Calculated properties

(100) orthorhombic BaCo2Ga5 surface (Immm), 6.1 Å thick film / DFT-PBEsol / workfunction 3.69 eV
W3MoSe6Te2 (Cm), Cl substituting for Te, 1 in 4 / DFT (LDA) / computed E_gap (HOMO-LUMO) 0.000 eV